Calculated properties

Calculations on the gas-phase dissociation AlFBr2 → AlBr2 + F with r2SCAN-D4//ωB97X-D3(BJ) (remark: not checked against measurements) yield a bond dissociation energy (BDE) at 0 K of 6.39 eV.